Calculated properties

Compound  Space group  Theory  Formation energy per atom [eV per atom]
RbZn4As3  P4/mmm  r2SCAN+rVV10  -0.38